Relaxed structures from a DFT study of these cases:
- tetrakis(tert-butoxo)hafnium adsorbed on 4H-SiC(0001), with one OH on each top Si atom
- the reaction O-H* + Hf(OtBu)4 → O-Hf(OtBu)3* + tBuOH (Hf(OtBu)4 = tetrakis(tert-butoxo)hafnium) on 4H-SiC(0001), with one OH on each top Si atom

They can include metastable forms and reference structures, such as a clean host or a free molecule. Learned potentials proposed many of the starting structures, and made any amorphous part.

A slab (C104H80HfO26Si88), relaxed in r2SCAN+rVV10 with the first 66 atoms held:
299
Lattice="14.0911 0 0 -4.026 12.7843 0 0 0 35" pbc="T T F"
H 0 0 6
H 3.02 0.581 6
H 6.039 1.162 6
H 9.059 1.743 6
H 12.078 2.324 6
H 1.007 2.905 6
H 4.026 3.486 6
H 7.046 4.068 6
H 10.065 4.649 6
H -1.006 5.23 6
H 2.013 5.811 6
H 5.033 6.392 6
H 8.052 6.973 6
H 11.072 7.554 6
H 0 8.135 6
H 3.02 8.716 6
H 6.039 9.297 6
H 9.059 9.878 6
H -2.013 10.46 6
H 1.007 11.041 6
H 4.026 11.622 6
H 7.046 12.203 6
C 0 0 7.098
C 3.02 0.581 7.098
C 6.039 1.162 7.098
C 9.058 1.743 7.098
C 12.078 2.324 7.098
C 1.006 2.906 7.098
C 4.026 3.487 7.098
C 7.046 4.068 7.098
C 10.065 4.649 7.098
C -1.006 5.23 7.098
C 2.013 5.811 7.098
C 5.032 6.392 7.098
C 8.052 6.973 7.098
C 11.072 7.554 7.098
C 0 8.136 7.098
C 3.02 8.717 7.098
C 6.039 9.298 7.098
C 9.058 9.879 7.098
C -2.013 10.46 7.098
C 1.006 11.041 7.098
C 4.026 11.622 7.098
C 7.046 12.203 7.098
Si 9.394 0 7.729
Si 12.414 0.581 7.729
Si 1.342 1.162 7.729
Si 4.362 1.743 7.729
Si 7.381 2.324 7.729
Si 10.4 2.906 7.729
Si -0.671 3.487 7.729
Si 2.348 4.068 7.729
Si 5.368 4.649 7.729
Si 8.388 5.23 7.729
Si 11.407 5.811 7.729
Si 0.336 6.392 7.729
Si 3.355 6.973 7.729
Si 6.374 7.554 7.729
Si 9.394 8.136 7.729
Si -1.678 8.717 7.729
Si 1.342 9.298 7.729
Si 4.362 9.879 7.729
Si 7.381 10.46 7.729
Si 10.4 11.041 7.729
Si -0.671 11.622 7.729
Si 2.348 12.203 7.729
C 9.395 -0.001 9.617
C 12.413 0.582 9.617
C 1.343 1.161 9.617
C 4.361 1.744 9.617
C 7.381 2.324 9.617
C 10.399 2.906 9.617
C -0.671 3.486 9.617
C 2.348 4.068 9.616
C 5.369 4.648 9.617
C 8.387 5.231 9.617
C 11.407 5.81 9.617
C 0.335 6.393 9.617
C 3.356 6.972 9.617
C 6.374 7.555 9.617
C 9.394 8.135 9.617
C -1.679 8.717 9.617
C 1.343 9.297 9.617
C 4.361 9.88 9.617
C 7.381 10.459 9.617
C 10.399 11.042 9.617
C -0.67 11.621 9.617
C 2.348 12.204 9.617
Si -0.001 0.001 10.245
Si 3.02 0.58 10.245
Si 6.038 1.163 10.246
Si 9.059 1.742 10.246
Si 12.076 2.325 10.245
Si 1.007 2.904 10.245
Si 4.025 3.488 10.245
Si 7.046 4.066 10.246
Si 10.064 4.649 10.246
Si -1.006 5.228 10.245
Si 2.012 5.812 10.245
Si 5.033 6.391 10.246
Si 8.05 6.974 10.246
Si 11.072 7.553 10.245
Si -0.002 8.136 10.245
Si 3.02 8.715 10.245
Si 6.038 9.299 10.246
Si 9.059 9.877 10.245
Si -2.014 10.461 10.245
Si 1.007 11.04 10.245
Si 4.025 11.623 10.246
Si 7.046 12.202 10.246
C 14.089 0.002 12.128
C 3.023 0.577 12.128
C 6.037 1.165 12.129
C 9.061 1.739 12.129
C 12.075 2.327 12.128
C 1.01 2.901 12.128
C 4.024 3.489 12.129
C 7.049 4.064 12.129
C 10.063 4.651 12.129
C -1.004 5.226 12.128
C 2.011 5.813 12.127
C 5.036 6.388 12.129
C 8.049 6.976 12.129
C 11.074 7.551 12.128
C -0.003 8.138 12.127
C 3.023 8.713 12.128
C 6.037 9.3 12.129
C 9.061 9.875 12.128
C -2.015 10.463 12.128
C 1.01 11.038 12.128
C 4.024 11.625 12.129
C 7.048 12.2 12.129
Si 7.713 0.585 12.765
Si 10.74 1.157 12.765
Si -0.34 1.746 12.762
Si 2.688 2.319 12.763
Si 5.7 2.909 12.764
Si 8.727 3.481 12.765
Si 11.739 4.071 12.766
Si 0.675 4.643 12.762
Si 3.686 5.234 12.764
Si 6.714 5.806 12.765
Si 9.725 6.395 12.764
Si -1.338 6.968 12.763
Si 1.673 7.557 12.761
Si 4.702 8.13 12.763
Si 7.713 8.72 12.765
Si 10.74 9.293 12.762
Si -0.34 9.883 12.762
Si 2.688 10.455 12.764
Si 5.7 11.045 12.765
Si 8.727 11.617 12.764
Si -2.352 12.207 12.764
Si 0.675 12.779 12.765
C 7.702 0.588 14.657
C 10.742 1.146 14.657
C -0.351 1.75 14.651
C 2.691 2.308 14.654
C 5.689 2.913 14.656
C 8.729 3.47 14.656
C 11.729 4.075 14.659
C 0.677 4.632 14.653
C 3.675 5.238 14.657
C 6.717 5.795 14.657
C 9.715 6.398 14.654
C -1.335 6.958 14.654
C 1.663 7.561 14.651
C 4.705 8.119 14.654
C 7.703 8.724 14.657
C 10.742 9.283 14.653
C -0.35 9.887 14.653
C 2.69 10.443 14.656
C 5.689 11.048 14.657
C 8.729 11.606 14.656
C -2.362 12.211 14.656
C 0.677 12.768 14.657
Si 14.07 0.006 15.264
Si 3.023 0.559 15.266
Si 6.018 1.168 15.266
Si 9.062 1.72 15.266
Si 12.058 2.329 15.266
Si 1.009 2.881 15.257
Si 4.005 3.493 15.265
Si 7.049 4.044 15.266
Si 10.044 4.654 15.267
Si -1.002 5.209 15.265
Si 1.99 5.817 15.263
Si 5.036 6.369 15.266
Si 8.032 6.978 15.267
Si 11.074 7.532 15.259
Si -0.02 8.142 15.261
Si 3.024 8.692 15.258
Si 6.018 9.303 15.266
Si 9.062 9.857 15.265
Si -2.034 10.465 15.262
Si 1.01 11.018 15.265
Si 4.004 11.627 15.267
Si 7.049 12.181 15.266
O 13.949 0.001 16.914
O 2.996 0.439 16.916
O 5.89 1.157 16.915
O 9.031 1.596 16.915
O 11.932 2.305 16.915
O 0.963 2.748 16.901
O 3.879 3.479 16.912
O 7.02 3.921 16.915
O 9.912 4.632 16.914
O -1.02 5.098 16.915
O 1.853 5.809 16.913
O 5.003 6.247 16.914
O 7.907 6.97 16.916
O 11.027 7.412 16.904
O -0.136 8.14 16.91
O 2.989 8.56 16.903
O 5.892 9.293 16.916
O 9.038 9.738 16.915
O -2.162 10.449 16.912
O 0.971 10.889 16.913
O 3.878 11.616 16.916
O 7.019 12.055 16.914
H 3.841 0.687 17.323
H 0.22 0.809 17.311
H 9.871 1.85 17.328
H 6.252 1.958 17.326
H 1.788 3.005 17.343
H 12.324 3.079 17.347
H 7.864 4.165 17.326
H 4.243 4.274 17.332
H -0.175 5.363 17.313
H 10.29 5.413 17.347
H 5.84 6.501 17.334
H 2.194 6.621 17.321
H -2.246 7.689 17.344
H 8.278 7.77 17.322
H 3.826 8.799 17.331
H 0.196 8.961 17.308
H 9.883 9.994 17.318
H 6.254 10.096 17.323
H 1.81 11.124 17.338
H -1.789 11.241 17.329
H 7.858 12.312 17.327
H 4.238 12.418 17.325
H 11.725 5.717 19.143
H 1.659 8.959 19.087
H 2.12 4.05 19.18
H 3.411 7.111 19.218
H -1.292 8.026 19.23
H 2.38 2.294 19.338
H -0.384 3.702 19.256
H 10.1 6.377 19.434
H 11.18 8.738 19.414
H -0.224 1.952 19.479
H 2.829 10.158 19.655
H 4.612 8.29 19.772
C 2.238 3.227 19.889
C 11.014 6.02 19.916
C -0.257 2.912 20
C -2.058 8.32 19.953
C 2.088 9.42 19.977
C 3.824 7.606 20.098
H 3.138 3.417 20.479
H 10.771 5.147 20.524
H 1.297 9.934 20.526
H -1.635 9.097 20.593
H 12.969 2.919 20.666
H 4.272 6.843 20.739
C 1.019 3.15 20.804
C 11.624 7.112 20.792
C 2.726 8.349 20.856
O 1.723 7.416 21.201
H 1.316 1.079 21.385
O -1.307 6.588 21.402
O 0.897 4.387 21.471
H 9.738 7.947 21.466
C 1.203 2.058 21.855
C 10.65 7.524 21.891
H 4.063 9.688 21.92
Hf 0.474 6.187 21.987
C 3.279 8.961 22.14
H 0.337 2.028 22.519
H 2.091 2.263 22.455
H 10.382 6.658 22.499
H 11.112 8.27 22.54
H 2.481 9.465 22.688
H 3.696 8.181 22.779
O 0.546 6.325 23.904
H -0.352 4.007 24.802
H 12.179 5.987 24.794
C 0.198 6.048 25.246
H 1.342 4.216 25.268
H -1.32 7.583 25.279
C 0.321 4.544 25.473
C -1.237 6.512 25.474
H 2.188 6.492 25.956
H 1.091 7.882 25.951
C 1.162 6.811 26.149
H 0.069 4.279 26.502
H -1.556 6.318 26.5
H 0.934 6.635 27.202

A slab (C104H80HfO26Si88), relaxed in r2SCAN+rVV10 with the first 66 atoms held:
299
Lattice="14.0911 0 0 -4.026 12.7843 0 0 0 35" pbc="T T F"
H 0 0 6
H 3.02 0.581 6
H 6.039 1.162 6
H 9.059 1.743 6
H 12.078 2.324 6
H 1.007 2.905 6
H 4.026 3.486 6
H 7.046 4.068 6
H 10.065 4.649 6
H -1.006 5.23 6
H 2.013 5.811 6
H 5.033 6.392 6
H 8.052 6.973 6
H 11.072 7.554 6
H 0 8.135 6
H 3.02 8.716 6
H 6.039 9.297 6
H 9.059 9.878 6
H -2.013 10.46 6
H 1.007 11.041 6
H 4.026 11.622 6
H 7.046 12.203 6
C 0 0 7.098
C 3.02 0.581 7.098
C 6.039 1.162 7.098
C 9.058 1.743 7.098
C 12.078 2.324 7.098
C 1.006 2.906 7.098
C 4.026 3.487 7.098
C 7.046 4.068 7.098
C 10.065 4.649 7.098
C -1.006 5.23 7.098
C 2.013 5.811 7.098
C 5.032 6.392 7.098
C 8.052 6.973 7.098
C 11.072 7.554 7.098
C 0 8.136 7.098
C 3.02 8.717 7.098
C 6.039 9.298 7.098
C 9.058 9.879 7.098
C -2.013 10.46 7.098
C 1.006 11.041 7.098
C 4.026 11.622 7.098
C 7.046 12.203 7.098
Si 9.394 0 7.729
Si 12.414 0.581 7.729
Si 1.342 1.162 7.729
Si 4.362 1.743 7.729
Si 7.381 2.324 7.729
Si 10.4 2.906 7.729
Si -0.671 3.487 7.729
Si 2.348 4.068 7.729
Si 5.368 4.649 7.729
Si 8.388 5.23 7.729
Si 11.407 5.811 7.729
Si 0.336 6.392 7.729
Si 3.355 6.973 7.729
Si 6.374 7.554 7.729
Si 9.394 8.136 7.729
Si -1.678 8.717 7.729
Si 1.342 9.298 7.729
Si 4.362 9.879 7.729
Si 7.381 10.46 7.729
Si 10.4 11.041 7.729
Si -0.671 11.622 7.729
Si 2.348 12.203 7.729
C 9.393 0.001 9.617
C 12.414 0.581 9.617
C 1.341 1.163 9.617
C 4.362 1.742 9.617
C 7.38 2.325 9.617
C 10.401 2.905 9.617
C -0.672 3.488 9.617
C 2.349 4.067 9.617
C 5.367 4.65 9.617
C 8.388 5.229 9.617
C 11.406 5.812 9.617
C 0.336 6.392 9.617
C 3.354 6.974 9.617
C 6.375 7.554 9.617
C 9.393 8.137 9.617
C -1.677 8.716 9.617
C 1.341 9.299 9.617
C 4.362 9.878 9.617
C 7.381 10.461 9.617
C 10.401 11.04 9.617
C -0.672 11.623 9.617
C 2.349 12.203 9.617
Si 3.018 0.582 10.246
Si 6.04 1.161 10.246
Si 9.057 1.744 10.246
Si 12.078 2.323 10.245
Si 1.005 2.907 10.246
Si 4.027 3.485 10.245
Si 7.044 4.069 10.245
Si 10.066 4.648 10.246
Si -1.008 5.231 10.246
Si 2.014 5.81 10.245
Si 5.031 6.393 10.245
Si 8.053 6.972 10.245
Si 11.07 7.556 10.246
Si 0.001 8.134 10.246
Si 3.018 8.718 10.245
Si 6.04 9.297 10.245
Si 9.057 9.88 10.246
Si -2.012 10.459 10.246
Si 1.005 11.042 10.246
Si 4.027 11.621 10.245
Si 7.045 12.204 10.245
Si -4.025 12.783 10.246
C 3.017 0.584 12.129
C 6.042 1.159 12.129
C 9.056 1.746 12.129
C 12.081 2.321 12.128
C 1.004 2.908 12.129
C 4.029 3.483 12.128
C 7.043 4.07 12.128
C 10.068 4.645 12.129
C -1.009 5.233 12.129
C 2.016 5.807 12.128
C 5.03 6.395 12.128
C 8.055 6.97 12.127
C 11.069 7.557 12.129
C 0.003 8.132 12.129
C 3.017 8.719 12.127
C 6.043 9.295 12.128
C 9.057 9.882 12.129
C -2.01 10.457 12.13
C 1.004 11.044 12.129
C 4.029 11.619 12.128
C 7.044 12.206 12.129
C -4.022 12.78 12.129
Si 4.693 0.004 12.764
Si 7.721 0.576 12.764
Si 10.732 1.166 12.764
Si -0.333 1.738 12.763
Si 2.681 2.328 12.763
Si 5.708 2.901 12.764
Si 8.719 3.491 12.765
Si 11.747 4.063 12.764
Si 0.667 4.653 12.764
Si 3.694 5.225 12.763
Si 6.707 5.815 12.763
Si 9.733 6.387 12.763
Si -1.346 6.978 12.764
Si 1.682 7.549 12.762
Si 4.693 8.14 12.762
Si 7.721 8.711 12.764
Si 10.732 9.302 12.765
Si -0.331 9.874 12.765
Si 2.681 10.464 12.763
Si 5.708 11.037 12.763
Si 8.719 11.626 12.765
Si -2.344 12.198 12.766
C 4.683 0.009 14.655
C 7.723 0.565 14.656
C 10.721 1.17 14.655
C -0.331 1.726 14.653
C 2.671 2.332 14.654
C 5.71 2.89 14.656
C 8.708 3.495 14.657
C 11.749 4.053 14.656
C 0.657 4.657 14.657
C 3.697 5.214 14.655
C 6.696 5.819 14.653
C 9.735 6.375 14.653
C -1.357 6.982 14.656
C 1.686 7.537 14.653
C 4.683 8.145 14.654
C 7.724 8.7 14.655
C 10.722 9.306 14.656
C -0.328 9.862 14.658
C 2.671 10.468 14.653
C 5.71 11.026 14.655
C 8.709 11.63 14.657
C -2.341 12.187 14.659
Si 2.999 0.587 15.267
Si 6.043 1.14 15.265
Si 9.037 1.749 15.266
Si 12.081 2.302 15.265
Si 0.985 2.909 15.258
Si 4.03 3.464 15.265
Si 7.024 4.074 15.266
Si 10.068 4.627 15.266
Si -1.027 5.236 15.265
Si 2.017 5.788 15.266
Si 5.012 6.399 15.258
Si 8.055 6.95 15.264
Si 11.048 7.56 15.262
Si 0.006 8.111 15.263
Si 2.998 8.723 15.262
Si 6.043 9.276 15.263
Si 9.038 9.885 15.265
Si -2.009 10.436 15.269
Si 0.987 11.048 15.264
Si 4.03 11.599 15.265
Si 7.024 12.21 15.265
Si 10.068 12.763 15.266
O 2.876 0.579 16.917
O 6.013 1.018 16.914
O 8.91 1.739 16.914
O 12.042 2.179 16.912
O 0.853 2.877 16.902
O 3.997 3.34 16.915
O 6.893 4.064 16.914
O 10.038 4.506 16.915
O -1.156 5.225 16.914
O 1.987 5.67 16.917
O 4.888 6.386 16.905
O 8.025 6.826 16.914
O 10.905 7.542 16.909
O -0.016 7.977 16.911
O 2.865 8.709 16.91
O 6.019 9.157 16.911
O 8.912 9.877 16.915
O -2.044 10.307 16.917
O 0.866 11.039 16.91
O 3.999 11.473 16.913
O 6.899 12.2 16.914
O 10.041 12.641 16.916
H 0.819 0.114 17.321
H 11.284 0.219 17.323
H 6.855 1.268 17.326
H 3.251 1.376 17.324
H 9.28 2.536 17.326
H 12.87 2.451 17.34
H 1.25 3.643 17.342
H 4.84 3.583 17.33
H 10.878 4.759 17.329
H 7.254 4.864 17.327
H 2.823 5.935 17.331
H -0.775 6.014 17.332
H 8.875 7.063 17.32
H 5.274 7.168 17.329
H 0.836 8.183 17.329
H 11.26 8.337 17.337
H 6.863 9.41 17.318
H 3.22 9.508 17.33
H -1.207 10.55 17.344
H 9.277 10.678 17.322
H 4.843 11.714 17.327
H 1.229 11.837 17.326
H -1.415 7.814 18.946
H 4.053 7.834 19.035
H -0.505 3.961 19.099
H 0.196 9.739 19.063
H 2.083 3.974 19.239
H 4.608 5.33 19.239
H -0.572 2.231 19.503
H 2 2.221 19.511
H 5.694 8.207 19.607
H -2.664 8.733 19.813
C -0.528 3.241 19.919
H 6.22 5.708 19.865
C 4.668 8.002 19.921
C -1.803 8.069 19.932
H -1.005 10.722 19.922
C 1.988 3.197 20.002
C -0.2 9.993 20.047
C 5.175 5.55 20.144
H -2.137 7.152 20.423
H 4.282 8.884 20.438
H 12.659 3.416 20.505
H 0.6 10.457 20.628
H 2.859 3.273 20.657
C 0.705 3.4 20.805
H 5.12 4.687 20.811
C 4.604 6.784 20.838
C -0.704 8.738 20.752
O 0.377 7.829 20.855
O 3.246 6.531 21.134
O 0.706 4.716 21.323
H 0.643 1.392 21.624
Hf 1.424 6.457 21.725
C 0.65 2.426 21.977
H 6.394 7.269 21.963
C 5.34 7.052 22.147
H -2.033 9.778 22.12
C -1.202 9.07 22.156
H -0.253 2.598 22.566
H 1.517 2.566 22.625
H 4.893 7.904 22.661
H -1.541 8.163 22.66
H -0.396 9.509 22.747
H 5.274 6.18 22.8
O 1.345 6.724 23.621
H 1.614 4.418 24.89
H -0.083 4.92 24.9
C 1.322 6.554 25.023
H 3.44 6.14 25.108
H -0.675 7.357 25.193
C 0.901 5.12 25.328
H 3.026 7.85 25.307
H 0.609 8.566 25.343
C 2.724 6.831 25.557
C 0.319 7.547 25.602
H 0.857 4.944 26.404
H 2.761 6.713 26.642
H 0.27 7.464 26.69

A slab (C104H80HfO26Si88), relaxed in r2SCAN+rVV10 with the first 66 atoms held:
299
Lattice="14.0911 0 0 -4.026 12.7843 0 0 0 35" pbc="T T F"
H 0 0 6
H 3.02 0.581 6
H 6.039 1.162 6
H 9.059 1.743 6
H 12.078 2.324 6
H 1.007 2.905 6
H 4.026 3.486 6
H 7.046 4.068 6
H 10.065 4.649 6
H -1.006 5.23 6
H 2.013 5.811 6
H 5.033 6.392 6
H 8.052 6.973 6
H 11.072 7.554 6
H 0 8.135 6
H 3.02 8.716 6
H 6.039 9.297 6
H 9.059 9.878 6
H -2.013 10.46 6
H 1.007 11.041 6
H 4.026 11.622 6
H 7.046 12.203 6
C 0 0 7.098
C 3.02 0.581 7.098
C 6.039 1.162 7.098
C 9.058 1.743 7.098
C 12.078 2.324 7.098
C 1.006 2.906 7.098
C 4.026 3.487 7.098
C 7.046 4.068 7.098
C 10.065 4.649 7.098
C -1.006 5.23 7.098
C 2.013 5.811 7.098
C 5.032 6.392 7.098
C 8.052 6.973 7.098
C 11.072 7.554 7.098
C 0 8.136 7.098
C 3.02 8.717 7.098
C 6.039 9.298 7.098
C 9.058 9.879 7.098
C -2.013 10.46 7.098
C 1.006 11.041 7.098
C 4.026 11.622 7.098
C 7.046 12.203 7.098
Si 9.394 0 7.729
Si 12.414 0.581 7.729
Si 1.342 1.162 7.729
Si 4.362 1.743 7.729
Si 7.381 2.324 7.729
Si 10.4 2.906 7.729
Si -0.671 3.487 7.729
Si 2.348 4.068 7.729
Si 5.368 4.649 7.729
Si 8.388 5.23 7.729
Si 11.407 5.811 7.729
Si 0.336 6.392 7.729
Si 3.355 6.973 7.729
Si 6.374 7.554 7.729
Si 9.394 8.136 7.729
Si -1.678 8.717 7.729
Si 1.342 9.298 7.729
Si 4.362 9.879 7.729
Si 7.381 10.46 7.729
Si 10.4 11.041 7.729
Si -0.671 11.622 7.729
Si 2.348 12.203 7.729
C 9.395 -0.001 9.617
C 12.413 0.582 9.617
C 1.343 1.162 9.617
C 4.361 1.744 9.617
C 7.382 2.324 9.617
C 10.4 2.907 9.617
C -0.67 3.486 9.617
C 2.348 4.069 9.617
C 5.369 4.648 9.617
C 8.387 5.231 9.617
C 11.408 5.81 9.617
C 0.335 6.393 9.617
C 3.355 6.972 9.617
C 6.374 7.555 9.617
C 9.395 8.135 9.617
C -1.678 8.717 9.617
C 1.342 9.297 9.617
C 4.361 9.879 9.617
C 7.382 10.459 9.617
C 10.4 11.042 9.617
C -0.671 11.621 9.617
C 2.348 12.204 9.617
Si -0.001 0.001 10.246
Si 3.02 0.58 10.245
Si 6.038 1.163 10.245
Si 9.059 1.742 10.245
Si 12.077 2.326 10.246
Si 1.007 2.904 10.246
Si 4.025 3.487 10.245
Si 7.046 4.066 10.245
Si 10.064 4.65 10.246
Si -1.006 5.229 10.246
Si 2.011 5.812 10.246
Si 5.033 6.391 10.245
Si 8.051 6.974 10.246
Si 11.072 7.553 10.246
Si -0.001 8.136 10.246
Si 3.02 8.715 10.245
Si 6.038 9.298 10.245
Si 9.059 9.877 10.246
Si -2.015 10.461 10.246
Si 1.007 11.04 10.245
Si 4.025 11.623 10.245
Si 7.046 12.202 10.245
C -0.002 0.003 12.129
C 3.022 0.578 12.128
C 6.037 1.165 12.128
C 9.062 1.74 12.128
C 12.076 2.327 12.129
C 1.009 2.902 12.129
C 4.024 3.489 12.128
C 7.049 4.064 12.128
C 10.063 4.651 12.129
C -1.004 5.226 12.129
C 2.01 5.814 12.129
C 5.036 6.388 12.128
C 8.05 6.976 12.129
C 11.075 7.551 12.129
C -0.002 8.138 12.129
C 3.022 8.713 12.128
C 6.037 9.3 12.127
C 9.062 9.875 12.129
C -2.016 10.463 12.129
C 1.009 11.037 12.128
C 4.024 11.625 12.127
C 7.049 12.2 12.128
Si 7.713 0.585 12.763
Si 10.74 1.157 12.763
Si -0.339 1.747 12.765
Si 2.688 2.319 12.764
Si 5.7 2.91 12.764
Si 8.727 3.482 12.765
Si 11.739 4.072 12.765
Si 0.675 4.644 12.765
Si 3.686 5.233 12.762
Si 6.715 5.806 12.763
Si 9.726 6.396 12.765
Si -1.338 6.968 12.765
Si 1.674 7.558 12.766
Si 4.701 8.13 12.762
Si 7.712 8.721 12.764
Si 10.74 9.292 12.765
Si -0.34 9.882 12.764
Si 2.688 10.455 12.763
Si 5.699 11.044 12.761
Si 8.728 11.617 12.763
Si -2.352 12.207 12.765
Si 0.675 12.78 12.762
C 7.702 0.589 14.653
C 10.742 1.146 14.655
C -0.35 1.751 14.657
C 2.69 2.308 14.656
C 5.69 2.913 14.656
C 8.729 3.47 14.657
C 11.728 4.075 14.657
C 0.677 4.633 14.657
C 3.675 5.236 14.651
C 6.717 5.795 14.654
C 9.715 6.4 14.656
C -1.335 6.957 14.656
C 1.664 7.562 14.659
C 4.703 8.119 14.653
C 7.701 8.725 14.657
C 10.743 9.281 14.658
C -0.35 9.885 14.654
C 2.691 10.445 14.654
C 5.689 11.048 14.651
C 8.731 11.606 14.654
C -2.362 12.211 14.657
C 0.677 12.769 14.653
Si 14.07 0.006 15.266
Si 3.024 0.559 15.265
Si 6.018 1.168 15.263
Si 9.062 1.72 15.265
Si 12.057 2.33 15.267
Si 1.01 2.883 15.266
Si 4.005 3.493 15.264
Si 7.049 4.046 15.266
Si 10.044 4.655 15.266
Si -1.003 5.207 15.266
Si 1.993 5.816 15.266
Si 5.035 6.368 15.257
Si 8.031 6.98 15.265
Si 11.075 7.531 15.266
Si -0.021 8.141 15.267
Si 3.024 8.696 15.265
Si 6.016 9.304 15.264
Si 9.062 9.856 15.266
Si -2.033 10.465 15.267
Si 1.009 11.019 15.26
Si 4.006 11.629 15.262
Si 7.05 12.179 15.257
O 2.999 0.441 16.915
O 5.89 1.151 16.913
O 9.024 1.592 16.913
O 11.93 2.318 16.916
O 0.981 2.758 16.914
O 3.884 3.488 16.914
O 7.023 3.925 16.916
O 9.915 4.644 16.915
O -1.033 5.083 16.915
O 1.867 5.793 16.915
O 4.99 6.235 16.902
O 7.906 6.966 16.912
O 11.046 7.407 16.915
O -0.152 8.12 16.915
O 3.005 8.583 16.915
O 5.877 9.294 16.914
O 9.028 9.734 16.914
O -2.158 10.457 16.916
O 0.962 10.898 16.905
O 3.889 11.625 16.911
O 7.016 12.05 16.902
O 9.919 12.781 16.915
H 3.844 0.695 17.318
H 0.217 0.798 17.322
H 9.864 1.828 17.338
H 6.263 1.944 17.33
H 1.821 3.013 17.327
H 12.291 3.121 17.325
H 7.87 4.171 17.321
H 4.244 4.297 17.311
H -0.193 5.336 17.328
H 10.275 5.446 17.326
H 5.814 6.494 17.343
H 2.256 6.571 17.345
H -2.201 7.651 17.326
H 8.269 7.762 17.331
H 3.851 8.846 17.314
H 0.225 8.903 17.346
H 9.864 9.99 17.334
H 6.216 10.104 17.327
H 1.781 11.172 17.345
H -1.787 11.257 17.322
H 7.852 12.295 17.33
H 4.222 12.444 17.311
H 5.749 12.521 19.058
H 6.141 7.582 19.176
H 1.688 9.232 19.157
H 7.539 10.694 19.166
H 2.747 11.55 19.238
H 6.439 5.831 19.33
H 3.643 7.2 19.294
H 1.118 12.242 19.415
H 3.843 5.452 19.489
H 0.058 9.876 19.455
H 10.909 0.927 19.711
H 8.694 11.877 19.803
C 6.285 6.761 19.884
C 0.978 9.529 19.933
C 10.172 0.165 19.978
C 3.797 6.403 20.025
C 1.976 11.837 19.958
C 7.914 11.162 20.077
H 9.357 0.642 20.526
H 7.188 6.968 20.462
H 0.747 8.655 20.544
H 2.388 12.624 20.593
H 2.941 6.382 20.702
H 8.36 10.384 20.7
C 5.08 6.656 20.814
C 1.582 10.629 20.804
C 6.776 11.849 20.829
O 5.78 10.882 21.091
H 5.41 4.586 21.376
O 2.749 10.118 21.41
O 4.944 7.887 21.492
H -0.314 11.441 21.482
C 5.295 5.561 21.854
C 0.608 11.036 21.905
H 12.075 0.376 22.002
Hf 4.54 9.703 21.965
C 7.271 12.41 22.159
H 6.193 5.771 22.437
H 4.444 5.518 22.535
H 0.358 10.171 22.522
H 1.062 11.796 22.544
H 10.472 0.089 22.702
H 7.681 11.607 22.776
O 4.691 9.912 23.868
H 5.53 7.632 24.877
H 3.78 7.761 25.114
H 6.989 9.675 25.141
C 4.833 9.642 25.247
C 4.75 8.132 25.453
H 6.255 11.246 25.501
H 2.738 9.995 25.628
C 6.191 10.174 25.695
H 3.761 11.428 25.813
C 3.705 10.353 25.987
H 4.872 7.872 26.506
H 6.348 10.001 26.761
H 3.766 10.171 27.062
